Simulation summary

| crystal | space group | method | remark | highest phonon wavenumber at q = 0 (without LO–TO splitting) [cm⁻¹] |
|---|---|---|---|---|
| monoclinic MoWO$_4$ | Cm | CHGNet 0.3.0+D3(BJ) (machine-learned potential) | without LO-TO splitting | 647 |
| monoclinic MoW$_2$S$_3$Se$_3$ | Cm | PET-OMat-S+D3(BJ) (machine-learned potential) | without LO-TO splitting | 408 |
| monoclinic MoWGe$_2$Si$_2$ | C2/m | PET-MAD-S 1.6 (machine-learned potential) | without LO-TO splitting | 372 |
| BaAg2TiSe4 | I222 | PET-MAD-S 1.6 (machine-learned potential) | without LO-TO splitting | 323 |